Calculated properties

crystal, case, theory, remark, result
isolated HfO₂(110) slab of 5 cation layers cleaved from the bulk polar orthorhombic Pmn21 phase, "indexed with a = 3.4 Å, b = 5.1 Å, c = 3.8 Å, coverage of 1 HF per 47 Å² on each surface", r2SCAN+rVV10, the same calculation in HSE06 missed its lab check; sensitive to the arrangement of H; the k-mesh can miss a band edge, average bulk-referenced IP of the two surfaces 7.68 eV
polar o-phase (Pca21) Hf₀.₅Zr₀.₅O₂ (011) film with 8 layers of metal ions and vacuum on both sides, "polar axis along c, alternating Hf and Zr planes, 2 OH⁻ adsorbed on the positive surface and 2 H⁺ on the negative surface per 37 Å² cell", r2SCAN+rVV10, the same calculation in HSE06 missed its lab check; sensitive to the arrangement of H; the k-mesh can miss a band edge, ionisation energy from the bulk band edge (polarisation's positive face) 6.11 eV; ionization energy (IE) from the bulk VBM at the face with negative polarization charge 5.26 eV
a free-standing (101) film of 6 cation layers cut from tetragonal (P42/nmc) ZrO2, "indexed on a 3.6 × 3.6 × 5.2 Å cell, 1×2 cell, bare", one-shot HSE06 on r2SCAN+rVV10 orbitals and geometries, not checked against measurements; the k-mesh can miss a band edge, mean ionization potential (IP) of the top and bottom surfaces 8.07 eV; mean of the top- and bottom-surface EAs 2.38 eV; theoretical E_g (counting any surface states) 5.68 eV